At the LDA level, BaPdO3 (P6322) (remark: doubtful) shows a mean electron mass of 1.87 electron masses.
According to r2SCAN, Sc3GaAlN5 (R3m) (-1.5% uniaxial strain along [0001]) has a static permittivity of 11.3.
According to PET-OMAD-S+D3(BJ) (machine-learned potential), Hf$_2$S$_2$Se$_4$Sn (P3m1, trigonal) (biaxially strained by +3% in the (0001) plane) (remark: without LO-TO splitting) has a top optical phonon of 312 cm⁻¹.
At the r2SCAN level, AlV (Pmma, orthorhombic) shows a volume of 14.1 Å³ per atom.